Within r²SCAN+rVV10, the band of the O-C stretch of CH3 bonded to O (2 modes per cell) at the reacting site after the step N-H* + Si(nPr)(OMe)3 → N-Si(nPr)(OMe)2* + MeOH on β-Si3N4(0001) with 6.0 NH2 and 6.0 NH per nm² (1.5 nm² cell) (remark: such values missed their lab check in r2SCAN+rVV10; the product may have lower forms) is found to have an intensity-weighted ⟨ν̃_harm⟩ of 1093 1/cm.
Within r²SCAN+rVV10 on rescaled rev-vdW-DF2 geometries, outdiffusion of fluorine at the NiAl(100) surface with Al termination (3 F* per cell, areal density 4.5 nm⁻², weakest-binding F emerging from its minimum-energy site ≤ 2.15 Å deep to its minimum-energy surface site, other F* staying adsorbed) (remark: not checked against measurements; metastable, as a structure with another adatom moved lies lower; a lower minimum on the inner side makes the barrier from there higher; the saddle leads to a state with another adatom moved) is found to have an overall energy barrier without zero-point correction of 0.77 eV.
The C–Ta complex (C_O–Ta_Hf) in monoclinic hafnium dioxide in P21/c, no. 14 (charge 0, spin 1/2, on the O site with 4 Hf at a mean 2.20 Å, about C1 symmetry, nucleus: Hf with 6 O at 2.03 to 2.25 Å and 1 C at 2.34 Å, 2.34 Å from the atom with the most spin) was studied in hybrid DFT (HSE06) (remark: hardly checked against measurements for such a metal; this charge is never the stable one; the isotropic part lacks core polarization), where its principal component of A(¹⁷⁷Hf) with the smallest absolute value equals 72.9 MHz, its ¹⁷⁷Hf principal hyperfine coupling constant (middle by magnitude) equals 74.8 MHz and its ¹⁷⁷Hf HFC principal value A_ii (greatest in magnitude) equals 114 MHz.
Within HSE06 on r²SCAN geometries, the O atom (of those within 4 Å) whose 1s level changes most at an O vacancy holding two H (charge 0) in amorphous Ga-Zn oxide (Ga:Zn = 2:1) (remark: such values missed their lab check; a learned potential made the glass) is found to have an absolute value of C_Q(¹⁷O), averaged over 8 sites of 4.06 MHz, a minimum absolute nuclear quadrupole coupling constant C_Q of oxygen-17 among 8 sites of 2.30 MHz, a largest absolute ¹⁷O NQCC (C_Q) of 8 oxygen sites of 6.43 MHz and a standard deviation (1σ) of the magnitude of the ¹⁷O quadrupolar coupling constant C_Q over 8 sites of 1.61 MHz.
An O atom (bonded to 4 Zn; 3.93 Å from the defect) at interstitial H (charge +1; as a hydroxyl; nearest metals Zn at 2.4 Å, Zn at 2.5 Å, Zn at 2.7 Å, In at 2.8 Å and Zn at 3.0 Å) in amorphous In-Zn oxide (In:Zn = 1:3) was studied in HSE06 on r²SCAN geometries (remark: such values missed their lab check; a learned potential made the glass; the sign means little, as η is near 1), where its oxygen-17 quadrupolar coupling C_Q equals -2.13 MHz.
Within r²SCAN+rVV10, the reaction Ga(CH3)3(g) + NH2* → NH(Ga(CH3)2)* + CH4(g) (exchange with a surface group; the two bonds swap partners) at a surface Al atom on otherwise clean AlN(10-10) (a neighbouring N bears H, 1.23 nm² cell) (remark: the reference surface relaxed to a lower form; the surface rearranged as it relaxed) is found to have a zero-point vibrational energy (ZPVE) correction to the adsorption energy of the reactant before it reacts of 0.06 eV.
Within DD-PBE0 on HSE06 geometries, the Hf–Hf complex (Hf_Si–Hf_Si) in α-quartz silicon dioxide (charge -1, spin 1/2, about C1 symmetry, nucleus: Si with 4 O at 1.58 to 1.63 Å, 5.15 Å from the atom with the most spin) (remark: the isotropic part lacks core polarization) is found to have an isotropic HFCC of ²⁹Si of -9.49 MHz and an A_dip(²⁹Si) (A∥ = A_iso + 2A_dip) of -0.77 MHz.
Ir diffusion by exchange with a vacancy in Ti2AlN in P63/mmc, no. 194 (substitutional on the Al site, paired with V_Al) was studied in RPBE on r²SCAN geometries (remark: not checked against measurements; activation energies built on it missed their lab check), where its activation energy for migration within the (001) plane equals 0.82 eV and its highest saddle-point energy for solute jumps, relative to the most stable solute–vacancy pair equals 0.81 eV.
Within optB86b-vdW on r²SCAN geometries, migration of the Au interstitial in nickel disilicide in Fm-3m, no. 225 (remark: not checked against measurements) is found to have a migration energy for three-dimensional diffusion of 1.64 eV and a dissolution energy of Au at the rate-limiting saddle point (reference: bulk gold) of 4.91 eV.
Within r²SCAN+rVV10//rev-vdW-DF2, the reaction Si2H6* → SiH3SiH2* + H* on Si-terminated MnP-type RhSi(011) (axes b < a < c) precovered with 4.4 PF3 per nm² (slab cell with a surface area of 1.58 nm²) (remark: the same calculation in rev-vdW-DF2 missed its lab check on clean surfaces' barriers; an adsorbed state may be short-lived; the top lies below the separated reactants or products) is found to have a forward barrier E_a,fwd, referenced to the adsorbed reactant of -0.05 eV and an E_a,rev (from separately adsorbed products) of 0.63 eV.
the cleavage of the Si–O bond by aqueous HF2⁻ in the SiH2(GeH3)-OH cluster model of SiGe (plus 3 explicit H2O, etchant conc. 1 M, proceeding associatively) was studied in ωB97M-V/C-PCM//B3LYP-D4 (remark: this method missed its lab check), where its ΔG_RC relative to isolated reactants (T = 25 °C) equals 21.3 kJ/mol, its Gibbs free energy of the first intermediate (adduct) relative to the separated reactants at 25 °C equals 28.3 kJ/mol, its ΔG‡ of TS2 (2 H transfers) measured from the separated reactants at 25 °C equals 42.6 kJ/mol, its Gibbs free energy of the second intermediate (adduct) relative to the separated reactants at 25 °C equals 19.6 kJ/mol and its ΔG of the product complex vs. separated reactants (25 °C) equals -5.1 kJ/mol.
Within r²SCAN-D4//ωB97X-D3(BJ), the insertion reaction IrCl3 + SiF2 → Ir(SiClF2)Cl2 in the gas phase (remark: the same calculation in ωB97M-V missed its lab check on transition metals' reaction enthalpies; strong spin-orbit coupling is left out) is found to have a reaction enthalpy ΔH_r (298 K) of -334.5 kJ/mol.
A Hf atom (bonded to 6 O at 2.05 to 2.18 Å and 1 H at 2.21 Å; bonded to the added H; 2.8 Å into the monoclinic HfO2(010) from the electrode's outer plane) at H on O's site (1.8 Å into the monoclinic HfO2(010) from the electrode's outer plane) in a stack of monoclinic HfO2(010) sandwiched between W(110) electrodes with 5.6 additional O atoms/nm² was studied in r²SCAN ΔSCF (remark: atoms' shifts narrowly missed their lab check; one small model of the interface; includes a wider rearrangement of the stack; a final state screened by an electron from the metal, up to 1 eV under the poorly screened one; the oxide's binding energies are probably too high), where its Hf 4f binding energy relative to gas-phase HfF4 (solid referenced to the Fermi level, gas to the vacuum level) equals -9.06 eV.
Within HSE06 at r²SCAN's lattice, the Al–F complex (Al_La–F_O) in A-type lanthanum(III) oxide (charge +1, at a 6-fold site of O, Cs symmetry, local vibrational mode: the highest of 4, mainly a stretch of O-Al) (remark: its lab check passed, but had no case like this) is found to have a harmonic frequency calculated in the 70-atom host supercell with one k-point of 676 1/cm.
The vacancy–vacancy complex (V_O–V_O) in zircon (ZrSiO4) (charge -1, spin 1/2, about C2 symmetry, nucleus: O with 1 Si at 1.63 Å and 2 Zr at 2.14 to 2.27 Å, 4.03 Å from the atom with the most spin, mean of 2 alike) was studied in r²SCAN on HSE06 geometries (remark: this charge is never the stable one; in a test radical the isotropic part was over 25% off the all-electron value), where its isotropic hyperfine interaction with the oxygen-17 nucleus equals -3.31 MHz and its uniaxial hyperfine constant b of the oxygen-17 nucleus (A∥ = a + 2b) equals -0.43 MHz.
An O atom (bonded to 1 In and 2 Ga; 3.74 Å from the defect) at an O vacancy holding two H (charge 0; as two H on metals; the missing O was bonded to 2 In and 2 Ga; nearest metals Ga at 2.2 Å, In at 2.3 Å, In at 2.4 Å, Ga at 2.5 Å and In at 3.4 Å) in amorphous phase of In-Ga-Zn-O with 2:3:1 cation stoichiometry was studied in DFT (r2SCAN) (remark: such values missed their lab check; a learned potential made the glass), where its oxygen-17 quadrupolar coupling C_Q equals 5.69 MHz and its quadrupolar asymmetry parameter η_Q equals 0.63.
The etch step (*Si)(*SiH)Si(OH)2 + OH(g) → Si-O-Si, with the radical bridging the two atoms whose bond has parted (OH• breaking the Si-Si chain bond; once the site has reacted with 1 H2O) on Si(110), with one H on each top Si atom (1.25 nm² cell) was studied in r²SCAN+rVV10 (remark: not checked against measurements), where its reaction energy ΔE_r from the isolated reactants to the product equals -2.53 eV.
the reaction MoCl4* → MoCl3* + Cl* on Si-terminated Mo3Si(110) precovered with 7.4 Cl per nm² (1.35 nm² cell) was studied in harmonic transition-state theory on rev-vdW-DF2 (remark: this method missed its lab check on clean surfaces' barriers; the layer rearranges into a higher form than its reference, and a lower one may exist; may be too fast, as any rise to the separated fragments isn't counted), where its log10 k_f(200 °C) in s⁻¹ equals 9.5, its log10 k_f(300 °C) in s⁻¹ equals 10.0 and its log10 k_f(400 °C) in s⁻¹ equals 10.3.
Within hybrid DFT (HSE06), OH on Se's site in free-standing monolayer SnSe (puckered) (remark: the defect holds the carrier little better than the perfect sheet does; an unsure charge correction; such values missed their lab check) is found to have an ε(-/2-) − E_v of 2.01 eV, an E_c − ε(-/2-) of -0.41 eV and an ε(-1/-2) vs. vacuum of -2.77 eV.
An ordered monolayer of the amine C10H6F17N (R-NH2 → RNH2*, R = 1H,1H,2H,2H-perfluorodecyl) on clean monoclinic ZrO2(001) was studied in rev-vdW-DF2 (remark: this kind of calculation missed its lab check; at one density or more, includes a rearrangement of the surface), where its most favourable monolayer density in terms of energy per molecule (of 1.86, 2.48 and 3.73) equals 2.48 molecules/nm².
A surface Al atom (bonded to 4 O, and to N of the adsorbate; 1.6 Å below the adsorbate-free surface's top heavy atom) beside intact adsorbed pyridine on α-Al2O3 with a hydroxylated (0001) facet carrying terminal OH at 5.1 nm⁻² and bridged OH at 5.1 nm⁻² (surface concentration Γ = 0.73 nm⁻²) was studied in HSE06 ΔSCF on r²SCAN+rVV10 geometries (remark: its calibration, in a metal, may not carry over; a bond of the surface opens), where its Al 2p3/2 core ionization energy (relative to the vacuum level of the surface with no adsorbate, calibrated using one experimental peak) equals 80.17 eV.
Within harmonic transition-state theory on optB88-vdW//rev-vdW-DF2, the decomposition of surface-bound N2O to surface-bound NO and N on Mo(110) with 1.7 coadsorbed C6H6 per nm² (slab cell with a surface area of 1.75 nm²) (remark: the same calculation in rev-vdW-DF2 missed its lab check on clean surfaces' barriers; the barrier may be too high, as the path starts above the reactants' lowest state; the layer rearranges into a higher form than its reference, and a lower one may exist; a lower path, on which other bonds change too, may exist) is found to have a 300 °C reverse rate constant per site at unit coverages, log10(k/s⁻¹) of -13.0 and a log₁₀ of the reaction probability per gas-surface collision at 300 °C, without blocking by the layer of 0.0.
TS2 for the aqueous H2O2 oxidation of the Si-Si bond in the Si(SiH3)(OH)2-SiH3 silicon cluster (4 further explicit waters, etchant at 1 mol/L, multistep oxidation; at this point: Si-O forms, Si-Si breaks, O-O breaks and H transfer) was studied in B3LYP-D4/C-PCM, where its interatomic distance r(Si-Si) for the bond to the departing group equals 2.450 Å and its magnitude of the imaginary wavenumber equals 396 1/cm.
A Zr atom (bonded to 1 H at 2.04 Å and 6 O at 2.05 to 2.28 Å; bonded to the added H; 1.4 Å into the orthorhombic Hf0.5Zr0.5O2 from the interface) at an O vacancy with added 2 H (charge 0; 0.3 Å into the amorphous SiO2 from the interface) in a stack of o-Hf0.5Zr0.5O2(100) on a-SiO2 was studied in HSE06 ΔSCF (remark: atoms' shifts narrowly missed their lab check; one small model of the interface; the alloy is an ordered stand-in; atoms move off their sites), where its Zr 3d CLS referenced to the mean line inside the orthorhombic Hf0.5Zr0.5O2 without the defect equals 0.16 eV.